First-principles data

| formula | space group | functional | result |
|---|---|---|---|
| CaPd4Zn2 | Fmmm, #69 | DFT-r2SCAN | imaginary part of the interband dielectric function at 0.5 eV 28; imaginary part of the interband dielectric function at 0.75 eV 43; imaginary part of the interband dielectric function at 1 eV 41; imaginary part of the interband dielectric function at 1.25 eV 26; imaginary part of the interband dielectric function at 1.5 eV 26; imaginary part of the interband dielectric function at 2 eV 17 |
| LaAu5Ga2Sn | P4/mmm, #123 | DFT-r2SCAN | imaginary part of the interband dielectric function at 0.5 eV 73; imaginary part of the interband dielectric function at 0.75 eV 43; imaginary part of the interband dielectric function at 1 eV 33; imaginary part of the interband dielectric function at 1.25 eV 30; imaginary part of the interband dielectric function at 1.5 eV 18; imaginary part of the interband dielectric function at 2 eV 18 |
| Pd2PtSb4 | C2/m, #12 | DFT-r2SCAN | imaginary part of the interband dielectric function at 0.5 eV 86; imaginary part of the interband dielectric function at 0.75 eV 53; imaginary part of the interband dielectric function at 1 eV 46; imaginary part of the interband dielectric function at 1.25 eV 35; imaginary part of the interband dielectric function at 1.5 eV 29; imaginary part of the interband dielectric function at 2 eV 24 |
| Nb3WRe | Cmcm | DFT-r2SCAN | imaginary part of the interband dielectric function at 0.5 eV 69; imaginary part of the interband dielectric function at 0.75 eV 43; imaginary part of the interband dielectric function at 1 eV 49; imaginary part of the interband dielectric function at 1.25 eV 36; imaginary part of the interband dielectric function at 1.5 eV 34; imaginary part of the interband dielectric function at 2 eV 27 |
| Mg2PtIn | P63/mmc | DFT-r2SCAN | imaginary part of the interband dielectric function at 3 eV 9.8; imaginary part of the interband dielectric function at 5 eV 5.3 |
| W6MoCr | Cmmm, #65 | DFT-r2SCAN | imaginary part of the interband dielectric function at 0.5 eV 61; imaginary part of the interband dielectric function at 0.75 eV 84; imaginary part of the interband dielectric function at 1 eV 38; imaginary part of the interband dielectric function at 1.25 eV 30; imaginary part of the interband dielectric function at 1.5 eV 28; imaginary part of the interband dielectric function at 2 eV 25 |
| YCuAu | Cmcm, #63 | DFT-r2SCAN | imaginary part of the interband dielectric function at 3 eV 11; imaginary part of the interband dielectric function at 5 eV 7.1 |
| Cu2NiTe3 | P21/m, #11 | r²SCAN+rVV10 | imaginary part of the interband dielectric function at 0.5 eV 60; imaginary part of the interband dielectric function at 0.75 eV 38; imaginary part of the interband dielectric function at 1 eV 36; imaginary part of the interband dielectric function at 1.25 eV 23; imaginary part of the interband dielectric function at 1.5 eV 15; imaginary part of the interband dielectric function at 2 eV 8.1 |
| Ca2Rh5GaGe2 | P4/mbm | DFT-r2SCAN | imaginary part of the interband dielectric function at 3 eV 10; imaginary part of the interband dielectric function at 5 eV 9.0 |
| Ca4Pd2Ag3 | P-3m1 | DFT-r2SCAN | imaginary part of the interband dielectric function at 3 eV 4.8; imaginary part of the interband dielectric function at 5 eV 4.1 |
| AgF (silver fluoride) | P21/m, #11 | DFT-r2SCAN | imaginary part of the interband dielectric function at 3 eV 2.0; imaginary part of the interband dielectric function at 5 eV 2.2 |
| BiPt2O6 | P-31m, #162 | DFT-r2SCAN | imaginary part of the interband dielectric function at 0.5 eV 17; imaginary part of the interband dielectric function at 0.75 eV 11; imaginary part of the interband dielectric function at 1 eV 5.3; imaginary part of the interband dielectric function at 1.25 eV 2.3; imaginary part of the interband dielectric function at 1.5 eV 1.6; imaginary part of the interband dielectric function at 2 eV 0.87 |
| BaMg2IrZn | P4/mmm, #123 | DFT-r2SCAN | imaginary part of the interband dielectric function at 0.5 eV 10; imaginary part of the interband dielectric function at 0.75 eV 6.0; imaginary part of the interband dielectric function at 1 eV 3.8; imaginary part of the interband dielectric function at 1.25 eV 2.8; imaginary part of the interband dielectric function at 1.5 eV 2.8; imaginary part of the interband dielectric function at 2 eV 9.1 |
| MgRh4Si6 | I-42m, #121 | DFT-r2SCAN | imaginary part of the interband dielectric function at 3 eV 13; imaginary part of the interband dielectric function at 5 eV 10 |
| Ru2I5Br | Amm2, #38 | r²SCAN+rVV10 | imaginary part of the interband dielectric function at 3 eV 7.2; imaginary part of the interband dielectric function at 5 eV 3.7 |
| BaSr3In3 | R-3m, #166 | DFT-r2SCAN | imaginary part of the interband dielectric function at 3 eV 5.4; imaginary part of the interband dielectric function at 5 eV 4.0 |
| Hf2Zn | I4/mmm, #139 | DFT-r2SCAN | imaginary part of the interband dielectric function at 0.5 eV 19; imaginary part of the interband dielectric function at 0.75 eV 19; imaginary part of the interband dielectric function at 1 eV 23; imaginary part of the interband dielectric function at 1.25 eV 23; imaginary part of the interband dielectric function at 1.5 eV 16; imaginary part of the interband dielectric function at 2 eV 21 |
| Ba2RhAuZn6 | Fm-3m | DFT-r2SCAN | imaginary part of the interband dielectric function at 0.5 eV 11; imaginary part of the interband dielectric function at 0.75 eV 31; imaginary part of the interband dielectric function at 1 eV 11; imaginary part of the interband dielectric function at 1.25 eV 4.6; imaginary part of the interband dielectric function at 1.5 eV 7.1; imaginary part of the interband dielectric function at 2 eV 15 |
| YAuZn | P-62m, #189 | DFT-r2SCAN | imaginary part of the interband dielectric function at 0.5 eV 71; imaginary part of the interband dielectric function at 0.75 eV 45; imaginary part of the interband dielectric function at 1 eV 34; imaginary part of the interband dielectric function at 1.25 eV 21; imaginary part of the interband dielectric function at 1.5 eV 16; imaginary part of the interband dielectric function at 2 eV 18 |
| GeP (germanium phosphide) | P-3m1, #164 | r²SCAN+rVV10 | imaginary part of the interband dielectric function at 0.5 eV 0.02; imaginary part of the interband dielectric function at 0.75 eV 4.8; imaginary part of the interband dielectric function at 1 eV 13; imaginary part of the interband dielectric function at 1.25 eV 17; imaginary part of the interband dielectric function at 1.5 eV 24; imaginary part of the interband dielectric function at 2 eV 27 |
| alpha-cerium | - | DFT-r2SCAN | imaginary part of the interband dielectric function at 0.5 eV 138; imaginary part of the interband dielectric function at 0.75 eV 146; imaginary part of the interband dielectric function at 1 eV 79; imaginary part of the interband dielectric function at 1.25 eV 59; imaginary part of the interband dielectric function at 1.5 eV 57; imaginary part of the interband dielectric function at 2 eV 44 |
| TiRh4Zn2Sn | P4/mmm, #123 | DFT-r2SCAN | imaginary part of the interband dielectric function at 0.5 eV 17; imaginary part of the interband dielectric function at 0.75 eV 18; imaginary part of the interband dielectric function at 1 eV 21; imaginary part of the interband dielectric function at 1.25 eV 21; imaginary part of the interband dielectric function at 1.5 eV 19; imaginary part of the interband dielectric function at 2 eV 23 |
| Ta5Ge3 | I4/mcm, #140 | DFT-r2SCAN | imaginary part of the interband dielectric function at 0.5 eV 71; imaginary part of the interband dielectric function at 0.75 eV 44; imaginary part of the interband dielectric function at 1 eV 37; imaginary part of the interband dielectric function at 1.25 eV 29; imaginary part of the interband dielectric function at 1.5 eV 24; imaginary part of the interband dielectric function at 2 eV 25 |
| ScZr2Ir4Zn | R-3m, #166 | DFT-r2SCAN | imaginary part of the interband dielectric function at 3 eV 14; imaginary part of the interband dielectric function at 5 eV 16 |